CsSrBi (P4/nmm), at 3 GPa by DFT (LDA) → bulk modulus 30 GPa
Fe2Ni9Sn (P4/mmm) by DFT (r2SCAN) → formation energy -0.11 eV per atom
D0a Cu3Al by OFR2 (remark: doubtful: it includes the strain energy of another functional's geometry) → formation energy -0.20 eV per atom [expt.: Cu3Al (phase not stated): formation enthalpy -16.8 kcal/mol (298 K)]
LuWN3 (R3c) by DFT (r2SCAN) → elastic constant C33 206.1 GPa, elastic constant C44 26.93 GPa, Poisson's ratio (Hill average) 0.397, longitudinal speed of sound in a polycrystal 4.648 km/s, transverse speed of sound in a polycrystal 1.923 km/s, elastic Debye temperature 281.9 K
FeIr3 (Pm-3m), +2.25% uniaxial strain along [110], other dimensions held by DFT (PBEsol) → density of states within about 0.4 eV of the Fermi level 1.121 states/eV per atom, largest spin moment on one atom 2.396 μB, energy relative to the unstrained cell 11.65 meV/atom, uniaxial stress, positive in tension 11.99 GPa
Sr4ZnCdSi4O2S12 (P-4), +3% uniaxial strain along [100], other dimensions held by hybrid DFT (HSE06) → mean electron effective mass 0.35 electron masses
GdY3Ti4O12 (Pm) by DFT (r2SCAN) (remark: not the ground state) → largest spin moment on one atom 6.944 μB
HfAlNbN3 (P-3m1), P-3m1 order with 0% unlike pairs by HSE12s (remark: doubtful: it includes the strain energy of another functional's geometry) → energy relative to the P3m1 order -1.244 meV/atom
Ag6GeSO8 (I41/amd), -1% biaxial strain in the (001) plane by PBEsol+D3 → theoretical band gap 0.00 eV
Ti3HfMn4 (Fmmm), on the lattice of Ti3TaMn4 by DFT (r2SCAN) → theoretical band gap 0.00 eV
ordered CrSb0.25P1.75 (P1), at 20 GPa by DFT (PBEsol) → density of states within about 0.4 eV of the Fermi level 0.343 states/eV per atom
Ru5Al6 (Immm) by DFT (PBEsol) (remark: without LO-TO splitting) → highest zone-center phonon frequency 363 cm⁻¹